Q: What does WC give for AgAlY in #189 (remark: doubtful: it includes the strain energy of another functional's geometry)?
A: The energy relative to the Imm2 structure is 11.75 meV/atom.